Simulation summary

[r2SCAN] tungsten at the coincidence interface joining Rh(111) to bcc Ta(110), 1 solute per 0.75 nm², 6:5 surface unit cell match, twist angle 19.5°, Ta strain -0.4% and -2.4% (remark: not checked against measurements; an idealized interface, with no sites tried inside the Ta; the host has moments that may be an artifact; the conductor would break within itself first): free-surface segregation energy from a substitutional site in bulk Rh (negative if bound) (solute on the Rh fracture surface) = -0.40 eV